Simulation summary

orthorhombic zinc monoantimonide (Pbca), C at the Sb position (C_{Sb}) by r2SCAN with HSE06 band edges -> (0/-1) charge transition level above the VBM 0.00 eV, (0/-1) charge transition level below the CBM 0.62 eV
orthorhombic NaAuIn2 (001) surface (Cmcm), terminated by half a plane of NaAu, with In beneath by r2SCAN -> outward displacement of the outermost Na atoms relative to the slab centre 0.00 Å, outward displacement of the outermost Au atoms relative to the slab centre -0.61 Å
rhombohedral Gd6WO12 (R-3), neutral O vacancy (V_{O}), 18f position, fractional coordinates 0.04, 0.18, 0.89, oxygen-rich environment by r2SCAN -> formation energy before geometry optimization 6.53 eV, net magnetic moment change Δμ 0.0 μB
m-hafnium(IV) oxide, S at the O position adjacent to S at the O position (S_{O}–S_{O}) by PBE0 (remark: S_O–S_O(+6) may not be converged; the host may rearrange around S_O–S_O(+6); a level of S_O–S_O may be missing) -> (+6/+4) charge transition level above the VBM 1.65 eV
CuCdAlTe3 (Cm), Cd vacancy, in the growth that favours it most by r2SCAN+rVV10 with HSE06 band edges -> formation energy (EF = Eg/2) 0.15 eV
orthorhombic dimolybdenum nitride (010) surface (Pmmn), Mo2N-terminated, with Mo2N beneath by r2SCAN -> outward displacement of the outermost Mo atoms relative to the slab centre -0.10 Å, outward displacement of the outermost N atoms relative to the slab centre 0.10 Å
monoclinic gallium sesquioxide, Li at the Ga position adjacent to N at the O position (Li_{Ga}–N_{O}) by r2SCAN -> (+3/+2) charge transition level above the VBM 0.92 eV, (+2/+1) charge transition level above the VBM 1.02 eV, (+1/0) charge transition level above the VBM 1.38 eV, (0/-2) charge transition level above the VBM 1.60 eV, (-2/-3) charge transition level above the VBM 3.00 eV
orthorhombic YCr6Ge6 (Amm2), neutral Cr vacancy (V_{Cr}), Wyckoff position 4c at (0.25, 0, 0.48), Cr-rich limit by r2SCAN -> formation energy before geometry optimization 0.75 eV, net magnetic moment change Δμ 4.7 μB
trigonal Sc4C (10-11) surface (P-3m1), Sc-terminated, with Sc and C beneath by r2SCAN -> surface energy σ 1.5 J m⁻²
hexagonal PrNi4B (0001) surface (P6/mmm), PrNi2-terminated, with 3 Ni beneath by r2SCAN -> work function φ 3.6 eV
CdGaON (Pca21), N vacancy by r2SCAN with HSE06 band edges (remark: further charges may be stable) -> (+3/+1) charge transition level above the VBM 0.66 eV, (+3/+1) charge transition level below the CBM 0.99 eV
triclinic K2Zn(H2P2O7)2·2H2O (P-1), Nd at the Zn position (Nd_{Zn}) by HSE06 (remark: 4f levels left out) -> (+1/-1) charge transition level above the VBM 5.22 eV, (+1/-1) charge transition level below the CBM 1.91 eV
polar orthorhombic zirconium(IV) oxide, Ga at the Zr position (Ga_{Zr}) by HSE06 (remark: further charges may be stable) -> (+1/-1) charge transition level above the VBM 1.24 eV, (+1/-1) charge transition level below the CBM 4.26 eV
θ-aluminum(III) oxide, Ni interstitial migration, neutral by RPA+ on HSE06's orbitals (remark: this method missed its lab check) -> barrier height for migration in the [0 1 0] direction 0.43 eV
monoclinic C14H8AgN5 (11-1) surface (C2/c), terminated by 2 H, with 2 C beneath, from the bulk band edges by HSE06 -> IP 5.7 eV
PbTiO3 (P2/c), (010) surface, ending in Pb over 2 O and Ti, from the bulk band edges by HSE06 -> electron affinity 1.8 eV
monoclinic LiYSiO4 (011) surface (P2_1/c), Li-terminated, with O beneath by r2SCAN -> occupied surface-state energy referenced to the valence band top 0.82 eV, E_CBM − ESS (lowest unoccupied surface state) 1.33 eV, direction-averaged surface stress (tensile positive) -0.7 N/m
trigonal TiVInC (10-11) surface (P-3m1), terminated by half a plane of Ti, with half a plane of C, In, V, half a plane of Ti and C beneath by r2SCAN -> surface energy σ 1.9 J m⁻²
rhombohedral Zr3Ru4In (01-12) surface (R-3m), terminated by half a plane of Zr, with 2 Ru beneath by r2SCAN -> surface energy σ 2.5 J m⁻²
BaMgH4 (Cmcm), (010) surface, ending in 2 H over Ba, from the bulk band edges by HSE06 -> IP 5.3 eV
tetragonal Hf2Pd2InBi (110) surface (I-42d), Hf2Pd2InBi-terminated, with Hf2Pd2InBi beneath by r2SCAN -> work function φ 4.2 eV
3C-carborundum (F-43m), Al at the Si position (Al_{Si}) by HSE06 -> total magnetic moment in charge state -1 0 μB
monoclinic CaCuP4O12 (001) surface (C2/c), terminated by 2 O, with O beneath, from the bulk band edges by r2SCAN -> electron affinity 7.0 eV
monoclinic tricalcium tellurate (10-1) surface (P2_1/c), O-terminated, with O, O and Ca beneath, from the bulk band edges by r2SCAN -> electron affinity 2.3 eV
orthorhombic Hg2GeO4 (Fddd), Hg vacancy (V_{Hg}) by HSE06 (remark: further charges may be stable) -> (+1/0) charge transition level above the VBM 0.78 eV, (+1/0) charge transition level below the CBM 1.51 eV, (0/-2) charge transition level above the VBM 1.11 eV, (0/-2) charge transition level below the CBM 1.18 eV
orthorhombic MgRh6Al5 (011) surface (Immm), terminated by half a plane of Mg, with Rh beneath by r2SCAN -> work function φ 3.9 eV
tetragonal Cu2MgSiTe4 (I-42m), electron self-trapping by r2SCAN+rVV10 (remark: no self-trapped carrier was found) -> energy gain of the trapped state over the delocalized state 0.00 eV
orthorhombic Ti2VIr (011) surface (Ama2), Ti-terminated, with TiVIr beneath by r2SCAN -> work function φ 3.5 eV
L12 TiRh3 (100) surface, terminated by 2 Rh, with TiRh beneath by r2SCAN -> work function φ 4.7 eV
monoclinic titanium triselenide (10-1) surface (P2_1/m), Se-terminated, with 2 Se beneath by r2SCAN+rVV10 -> outward displacement of the outermost Se atoms relative to the slab centre -0.05 Å
tetragonal Sr2FeSbO6 (001) surface (I4/m), Sr2O2-terminated, with FeSbO4 beneath, from the bulk band edges by r2SCAN+U -> electron affinity 1.4 eV
monoclinic SrVO3 (010) surface (P2_1/m), SrVO3-terminated, with SrVO3 beneath, from the bulk band edges by HSE06 -> electron affinity 2.1 eV